{"compound": "monoclinic zirconia", "space_group": "No. 14", "system": "Hf_Zr–Mg_Zr, charge -1, spin 1/2, about C1 symmetry, nucleus: Hf with 7 O at 2.05 to 2.23 Å, part of the defect, 2.23 Å from the atom with the most spin", "method": "DFT-HSE06", "remark": "this charge is never the stable one; the isotropic part lacks core polarization", "¹⁷⁷Hf A-tensor eigenvalue of smallest magnitude [MHz]": -15.4, "hafnium-177 hyperfine interaction tensor eigenvalue with the middle absolute value [MHz]": -16.1, "¹⁷⁷Hf A-tensor eigenvalue of largest magnitude [MHz]": -17.9}
{"compound": "monoclinic hafnium oxide", "system": "Mg_Hf–Nb_Hf, charge 0, spin 1/2, about C1 symmetry, nucleus: Hf with 7 O at 2.06 to 2.23 Å, 2.23 Å from the atom with the most spin", "method": "DFT-HSE06", "remark": "this charge is never the stable one; the isotropic part lacks core polarization", "¹⁷⁷Hf A-tensor eigenvalue of smallest magnitude [MHz]": -15.9, "hafnium-177 hyperfine interaction tensor eigenvalue with the middle absolute value [MHz]": -16.6, "¹⁷⁷Hf A-tensor eigenvalue of largest magnitude [MHz]": -18.1}
{"compound": "zircon-type hafnium silicate", "system": "Si_Hf–Va_Hf, charge -1, spin 1/2, about C1 symmetry, nucleus: Hf with 8 O at 1.98 to 2.36 Å, 2.36 Å from the atom with the most spin", "method": "DFT-HSE06", "remark": "the isotropic part lacks core polarization", "¹⁷⁷Hf A-tensor eigenvalue of smallest magnitude [MHz]": -11.2, "hafnium-177 hyperfine interaction tensor eigenvalue with the middle absolute value [MHz]": -11.6, "¹⁷⁷Hf A-tensor eigenvalue of largest magnitude [MHz]": -12.8}
{"compound": "HfZrO4 (HZO)", "space_group": "No. 7", "system": "Al_Zr–Ti_Hf, polar orthorhombic phase, Hf and Zr in alternate (001) planes, charge 0, spin 1/2, about C1 symmetry, nucleus: Hf with 7 O at 2.00 to 2.31 Å, 2.31 Å from the atom with the most spin", "method": "DFT-HSE06", "remark": "a lower, rearranged state exists; the isotropic part lacks core polarization", "¹⁷⁷Hf A-tensor eigenvalue of smallest magnitude [MHz]": -12.2, "hafnium-177 hyperfine interaction tensor eigenvalue with the middle absolute value [MHz]": -12.7, "¹⁷⁷Hf A-tensor eigenvalue of largest magnitude [MHz]": -13.2}
{"compound": "hexagonal lanthanum oxide", "system": "Hf_La–Sr_La, charge +1, spin 1/2, about C1 symmetry, nucleus: Hf with 5 O at 2.01 to 2.12 Å, part of the defect, 3.1 Å from the atom with the most spin", "method": "DFT-HSE06", "remark": "a lower, rearranged state exists; the isotropic part lacks core polarization", "¹⁷⁷Hf A-tensor eigenvalue of smallest magnitude [MHz]": -11.2, "hafnium-177 hyperfine interaction tensor eigenvalue with the middle absolute value [MHz]": -11.7, "¹⁷⁷Hf A-tensor eigenvalue of largest magnitude [MHz]": -12.8}
{"compound": "cubic indium oxide", "system": "Hf_In–O_i, charge 0, spin 1/2, on the In site with 6 O at a mean 2.19 Å, about C1 symmetry, nucleus: Hf with 7 O at 2.01 to 2.21 Å, part of the defect, 2.01 Å from the atom with the most spin", "method": "DFT-HSE06", "remark": "this charge is never the stable one; the isotropic part lacks core polarization", "¹⁷⁷Hf A-tensor eigenvalue of smallest magnitude [MHz]": -22.1, "hafnium-177 hyperfine interaction tensor eigenvalue with the middle absolute value [MHz]": -22.3, "¹⁷⁷Hf A-tensor eigenvalue of largest magnitude [MHz]": -24.1}
{"compound": "cubic yttrium oxide", "system": "F_O–Hf_Y, charge -2, spin 1, on the Y site with 6 O at a mean 2.28 Å, about C1 symmetry, nucleus: Hf with 5 O at 2.09 to 2.24 Å, part of the defect, 3.72 Å from the atom with the most spin", "method": "DFT-HSE06", "remark": "hardly checked against measurements for such a metal; the isotropic part lacks core polarization", "¹⁷⁷Hf A-tensor eigenvalue of smallest magnitude [MHz]": -0.17, "hafnium-177 hyperfine interaction tensor eigenvalue with the middle absolute value [MHz]": -11.5, "¹⁷⁷Hf A-tensor eigenvalue of largest magnitude [MHz]": -13.4}
{"compound": "alpha-quartz silica", "space_group": "No. 154", "system": "Hf_Si–P_Si, charge 0, spin 1/2, about C1 symmetry, nucleus: Hf with 5 O at 1.91 to 2.82 Å, part of the defect, 3.17 Å from the atom with the most spin", "method": "DFT-HSE06", "remark": "this charge is never the stable one; the isotropic part lacks core polarization", "¹⁷⁷Hf A-tensor eigenvalue of smallest magnitude [MHz]": 2.75, "hafnium-177 hyperfine interaction tensor eigenvalue with the middle absolute value [MHz]": 3.14, "¹⁷⁷Hf A-tensor eigenvalue of largest magnitude [MHz]": 3.60}
{"compound": "monoclinic gallium oxide", "system": "Ca_Ga–Hf_Ga, charge +1, spin 1/2, on the Ga site with 6 O at a mean 2.00 Å and the Ga site with 6 O at a mean 2.00 Å, about C1 symmetry, nucleus: Hf with 6 O at 1.96 to 2.16 Å, part of the defect, 5.16 Å from the atom with the most spin", "method": "DFT-HSE06", "remark": "the isotropic part lacks core polarization", "¹⁷⁷Hf A-tensor eigenvalue of smallest magnitude [MHz]": -0.02, "hafnium-177 hyperfine interaction tensor eigenvalue with the middle absolute value [MHz]": -0.07, "¹⁷⁷Hf A-tensor eigenvalue of largest magnitude [MHz]": -0.07}
{"compound": "β-silicon nitride", "system": "B_Si–Hf_Si, charge 0, spin 1/2, about Cs symmetry, nucleus: Hf with 5 N at 1.97 to 2.62 Å, part of the defect, 2.04 Å from the atom with the most spin", "method": "DFT-HSE06", "remark": "the isotropic part lacks core polarization", "¹⁷⁷Hf A-tensor eigenvalue of smallest magnitude [MHz]": -16.1, "hafnium-177 hyperfine interaction tensor eigenvalue with the middle absolute value [MHz]": -29.9, "¹⁷⁷Hf A-tensor eigenvalue of largest magnitude [MHz]": -30.8}
{"compound": "w-aluminum nitride", "system": "Hf_Al–S_N, charge +1, spin 1/2, about Cs symmetry, nucleus: Hf with 4 N at 2.03 to 2.40 Å and 1 S at 2.41 Å, part of the defect and with the most spin", "method": "DFT-HSE06", "remark": "hardly checked against measurements for such a metal; the orbital term is left out, and may be large; the isotropic part lacks core polarization", "¹⁷⁷Hf A-tensor eigenvalue of smallest magnitude [MHz]": -32.6, "hafnium-177 hyperfine interaction tensor eigenvalue with the middle absolute value [MHz]": -36.6, "¹⁷⁷Hf A-tensor eigenvalue of largest magnitude [MHz]": -69.8}